First-principles data

## CrW3Cu4Al4 (I4mm)
DFT (PBEsol) results
V/N: 13.6 Å³ per atom